Computed values

r2SCAN+rVV10 with HSE06 band edges gives P4_2/mnm tantalum dioxide (110)/P6_3mc aluminum nitride (11-20) (remark: this method failed a lab check: a barrier's change between two metals on one substrate) an electron barrier of 2.25 eV and a hole barrier of 3.40 eV. r2SCAN+rVV10 with HSE06 band edges gives Pm-3m YPt3(111) on C2/c Ta2O5(100) (remark: this method failed a lab check: a barrier's change between two metals on one substrate) an electron barrier of 0.93 eV and a hole barrier of 3.75 eV. r2SCAN with HSE06 band edges gives silicon(110) with a gold overlayer an electron barrier of 0.72 eV and a hole barrier of 0.40 eV. In the lab, Au on Si shows a Schottky barrier for electrons of 0.8 eV (300 K, n-type) and a Schottky barrier for holes of 0.35 eV (p-type, etched surface). r2SCAN with HSE06 band edges predicts that AlGaSb2(001) with an ytterbium overlayer (remark: this method failed a lab check: a barrier's change between two contacts on one III–V crystal; this method failed a lab check: a barrier's change between two nitrides or other such compounds on Si or Ge) has an electron barrier of 0.18 eV and a hole barrier of 0.67 eV. r2SCAN with HSE06 band edges gives 6H-SiC(000-1) with a niobium-germanium overlayer (remark: this method failed its lab check) an electron barrier of 1.30 eV and a hole barrier of 1.61 eV. r2SCAN+rVV10 with HSE06 band edges predicts that Fm-3m holmium arsenide (100)/Imma zinc orthostannate (010) [spinel (110)] (remark: this method failed a lab check: a barrier's change between two metals on one substrate; 4f levels left out) has an electron barrier of 0.00 eV and a hole barrier of 2.82 eV. r2SCAN+rVV10 with HSE06 band edges gives Fm-3m lanthanum bismuthide (100)/Pna2_1 cadmium diphosphide (100) (remark: this method failed a lab check: a barrier's change between two metals on one substrate) an electron barrier of 1.15 eV and a hole barrier of 0.97 eV. r2SCAN+rVV10 with HSE06 band edges gives P6/mmm CoSn(10-10) on P-3m1 ZrS2(0001) (remark: this method failed a lab check: a barrier's change between two metals on one substrate) an electron barrier of 0.21 eV and a hole barrier of 1.46 eV. r2SCAN with HSE06 band edges predicts that aluminum nitride (10-10) with a calcium overlayer (remark: this method failed its lab check) has an electron barrier of 3.06 eV and a hole barrier of 2.55 eV. r2SCAN with HSE06 band edges predicts that zinc oxide (10-10) with an IrSn overlayer (remark: this method failed its lab check) has an electron barrier of -0.01 eV and a hole barrier of 2.51 eV. r2SCAN+rVV10 with HSE06 band edges predicts that Pm-3m NbIr3(110)/F-43m YNiSb(110) (remark: this method failed a lab check: a barrier's change between two metals on one substrate) has an electron barrier of 0.21 eV and a hole barrier of 0.20 eV. r2SCAN with HSE06 band edges gives diamond(100) with a tantalum hemicarbide overlayer (remark: this method failed its lab check) an electron barrier of 3.73 eV and a hole barrier of 1.57 eV.